compound  symmetry  theory  remark  result
Mg3AsBr3  #6  r2SCAN  without LO-TO splitting  highest Γ-point phonon frequency 360 cm⁻¹
Cs2ZnF5  #123  r2SCAN+SOC  -  volume per atom 21.3 Å³/atom